Ag2CdGeO4 (space group No. 82), (100) surface plane
functional: r2SCAN meta-GGA
remark: perhaps lowered by a distortion
γ_surf: 0.58 J m⁻²

CaMg4SnBi2 (space group No. 194)
functional: strained cells' levels (r²SCAN, without spin-orbit coupling)
conduction-band deformation potential: 2.6 eV